DFT results

* CaSrGe [F-43m, No. 216]: GW (G0W0@r2SCAN) computed band gap 1.15 eV
* MgZnSiS4 [Imma, No. 74]: PBEsol formation energy -0.80 eV/atom
* Au2RuBr6 [R-3, No. 148]: HSE06 (remark: doubtful: it includes the strain energy of another functional's geometry) formation energy -0.21 eV/atom
* CaZnSi [Imma, No. 74]: r²SCAN volume 18.5 Å³/atom